Simulation summary

Hf2SSe3 (P3m1), neutral Se-on-S antisite, under -2% of biaxial strain in the (0001) plane, 24-atom cell, from the pure elements by PBE+D3(BJ) -> formation enthalpy 0.6 eV
Ag6ZnSn (Pmm2, no. 25), neutral point defect Ag_Sn, 32-atom cell, from the pure elements by SCAN (remark: doubtful: it includes the strain energy of another functional's geometry) -> formation enthalpy -0.2 eV
PtInAl (F-43m, no. 216), neutral point defect V_Pt, 24-atom cell, from the pure elements by MACE-MPA-0 (machine-learned potential) -> formation enthalpy 2.1 eV
Sn2GeSiO8 (Cmm2), neutral O vacancy (site 1 of 4), 24-atom cell, from the pure elements by WC (remark: doubtful: it includes the strain energy of another functional's geometry) -> formation enthalpy 3.6 eV
InGa3Al2N6 (P3m1, no. 156), neutral point defect V_Ga (site 2 of 3), 36-atom cell, from the pure elements by PBE+D3(BJ) (remark: doubtful: it includes the strain energy of another functional's geometry) -> formation enthalpy 7.3 eV
Ge6Si (C2/m, no. 12), neutral point defect Ge_Si, 56-atom cell, Si-rich by PET-OMat-S (machine-learned potential) -> formation enthalpy -0.1 eV
ordered PbTe0.25Se0.75 (Pm-3m, no. 221), neutral point defect H_i, 32-atom cell, from the pure elements by r²SCAN (remark: doubtful: it includes the strain energy of another functional's geometry) -> formation enthalpy 1.6 eV
ordered Sn0.2Ge0.8S0.2Te0.8 (Cm, no. 8), neutral point defect V_Ge (next to 3 Te), 30-atom cell, from the pure elements by PET-OMat-S (machine-learned potential) -> formation enthalpy 0.1 eV
Mg2Hg2ZnTe5 (Cm), neutral Mg interstitial, 30-atom cell, from the pure elements by PET-OMat-S (machine-learned potential) -> formation enthalpy -0.4 eV
ordered Ga0.25Al0.75N (P-43m, no. 215), neutral point defect V_Al, 32-atom cell, from the pure elements by PBE+rVV10L (remark: doubtful: it includes the strain energy of another functional's geometry) -> formation enthalpy 9.2 eV
layered hexagonal AlN, neutral point defect V_N, 32-atom cell, N-rich by LDA (remark: doubtful: it includes the strain energy of another functional's geometry) -> formation enthalpy 6.0 eV
Mg6CuSb (Amm2, no. 38), neutral point defect Cu_Sb, 32-atom cell, from the pure elements by LDA -> formation enthalpy 1.0 eV
ordered Si2.5Ge0.5C2 (Cm, no. 8), neutral point defect Ge_i, 30-atom cell, from the pure elements by GGA-PBEsol (remark: doubtful) -> formation enthalpy 6.1 eV
Ta2W3Ge5Si5 (Cm, no. 8), neutral point defect V_Si (next to 1 Ge, 4 Si, 4 Ta and 1 W), 45-atom cell, from the pure elements by r²SCAN -> formation enthalpy 2.9 eV
GaP (R-3m, no. 166), neutral point defect Ga_P, under +0.75% of biaxial strain in the (0001) plane, 28-atom cell, P-rich by PET-OMat-S (machine-learned potential) -> formation enthalpy 2.2 eV
YPt2Si2 (P4/nmm, no. 129), neutral point defect V_Pt (5-fold site), 30-atom cell, from the pure elements by PET-OMat-S (machine-learned potential) -> formation enthalpy 3.1 eV
CsRb3H4 (Pm-3m), neutral Rb interstitial, 32-atom cell, from the pure elements by PBE+D4 (remark: doubtful: it includes the strain energy of another functional's geometry) -> formation enthalpy 2.1 eV
K3NdP2O8 (P21/m, no. 11), neutral point defect V_O (site 6 of 6), 28-atom cell, from the pure elements by MACE-MPA-0 (machine-learned potential) -> formation enthalpy 5.0 eV
BeNi3Al2 (Cmmm), neutral Al-on-Ni antisite (12-fold site), 24-atom cell, from the pure elements by GGA-PBE -> formation enthalpy 1.2 eV
ordered Sn0.5Ge0.5O (P4/nmm, no. 129), neutral point defect V_Ge, 32-atom cell, from the pure elements by LDA (remark: doubtful: it includes the strain energy of another functional's geometry) -> formation enthalpy 1.3 eV
Ta5Ge3 (Fmmm, no. 69), neutral point defect V_Ta (4-fold site), 32-atom cell, Ta-rich by WC (remark: doubtful: it includes the strain energy of another functional's geometry) -> formation enthalpy 1.7 eV
CoNiSi4 (Imma, no. 74), neutral point defect V_Ni (site 2 of 2), 24-atom cell, from the pure elements by PET-OMat-S (machine-learned potential) -> formation enthalpy 2.7 eV
alpha-Si3N4 (P31c), neutral N vacancy (site 2 of 4), 28-atom cell, N-rich by PBEsol+D3 (remark: doubtful: it includes the strain energy of another functional's geometry) -> formation enthalpy 6.2 eV
ordered Sc0.25In0.75N (Pm-3m, no. 221), neutral point defect V_Sc, 32-atom cell, from the pure elements by PET-OMat-S (machine-learned potential) -> formation enthalpy 8.0 eV